Computed values

compound, space group, system, method, remark, result
hafnium tungsten carbide (HfWC₂), "R3̄m, No. 166", -, DFT (r2SCAN), -, density 14.25 g/cm³; energy above competing phases 129 meV/atom; cohesive energy 7.89 eV/atom; states at Fermi level 0.26 per eV per atom
hafnium aluminum carbide (HfAl₄C₄), "P6̄m2, No. 187", neutral Vac_Al, DFT (r2SCAN), -, change of the net moment by a vacancy 0.00 μB
Hf-Cu-Au compound Hf₅CuAu₃, "I4mm, No. 107", -, DFT (r2SCAN), -, density 14.90 g/cm³; energy above competing phases 73 meV/atom; cohesive energy 5.49 eV/atom; states at Fermi level 0.54 per eV per atom
Ag₅Pb₃Zn₈InAs₁₂O₄₈(111̄) surface, "C2, No. 5", -, DFT (r2SCAN), may be polar, surface energy 0.54 J/m2
potassium palladium scandium telluride (K₅Pd₇Sc₅Te₁₉), "Pm, No. 6", -, r2SCAN+rVV10, -, density 5.80 g/cm³; energy above competing phases 36 meV/atom; cohesive energy 3.85 eV/atom; states at Fermi level 0.29 per eV per atom
Y₂TeO₆(102) surface, "P2₁2₁2₁, No. 19", -, DFT (r2SCAN), -, surface energy 1.25 J/m2
Cs2TlBiO3, P213, -, hybrid DFT (HSE06), -, magnetic moment 0.00 μB/atom
tin niobium oxide (SnNb₃O₆), "P6₃/mcm, No. 193", no spin, DFT (r2SCAN), -, density 5.85 g/cm³; cohesive energy 6.28 eV/atom; states at Fermi level 0.257 per eV per atom